Computed values

Crystal  Space group  Case  Theory  Remark  Result
NiTaF6  C2/m  on the lattice of PdTaF6  PBEsol+DMFT  -  theoretical band gap 2.94 eV
HfV2WO10  P4, No. 75  under 10 GPa pressure  DFT-PBEsol  doubtful: two programs disagree under PBEsol  spectral reflectance at 589 nm 24.60 %; extinction coefficient at 193 nm 1.670
Ni5SnSb  P4/mmm, No. 123  -  optPBE-vdW  -  atomic volume 14.6 Å3/atom
SnCl3Br  Pmn21  at 0.5 GPa  DD-r2SCANH  -  theoretical minimum direct energy gap 6.287 eV
Sr3Bi2O8  R-3m, No. 166  -  LDA+U  -  theoretical minimum direct energy gap 1.325 eV
Sc5SiTe4  I4/m, No. 87  (001) biaxial strain, ε = +4.5%  DFT-r2SCAN  -  length of lattice vector a 9.662 Å; cell parameter along the c axis 5.683 Å; theoretical density 4.778 g/cm^3; mean nearest-neighbour distance 2.745 Å; min. Sc–1NN distance 2.617 Å; maximum first-shell Sc–neighbour separation r_max 3.486 Å
Pd2Ge3  P63/mmc  -  rVV10  -  formation energy -0.22 eV/atom
AgMnO2  P-1, No. 2  -  DFT-PBEsol  -  ΘD (elastic) 334.3 K
AsNO  Cc, No. 9  cell parameters taken from PNO  MACE-MPA-0 (machine-learned potential)  -  bulk modulus B 81 GPa
K2HfPoO6  Fm-3m  -  DFT-HSE06  -  atomic volume 13.6 Å3/atom
CoCu6  Fmmm, No. 69  -  DFT-PBEsol  -  formation energy 0.09 eV/atom
KScNb2O6  I-42m, No. 121  -  SevenNet-l3i5 (machine-learned potential)  -  formation energy -2.48 eV/atom
RhB2  Pmmn  -  RPA@r2SCAN  -  formation energy -0.05 eV/atom
Fe2AlGe  P4/mmm, No. 123  P4/mmm ordered phase, 67% dissimilar pairs  vdW-DF2  -  DOS near EF (about ±0.4 eV) 0.889 states/eV per atom; maximum site-projected spin moment 0.000 μB
Y4AsP2Sb  Imma, No. 74  Imma ordered phase, 62% dissimilar pairs  DFT-PBEsol  -  total energy with respect to the Cmmm-ordered phase 19.10 meV atom⁻¹
Ba3Sr2CaO6  C2, No. 5  -  rMS-RPBEl  -  directional harmonic mean hole mass ⟨1/mh*⟩⁻¹ 2.209 m₀